DFT results

an antiparallel bilayer of SnSe2 in AbC CbA stacking, under a vertical pressure of 2 GPa, sites lettered from the bottom, anions in capitals | rev-vdW-DF2 (remark: not checked against measurements; sensitive to the choice of valence shells) | relative enthalpy H_rel (reference: AbC AcB stacking): 248.52 meV per unit cell | vdW gap d_vdW (atomic plane to atomic plane): 3.497 Å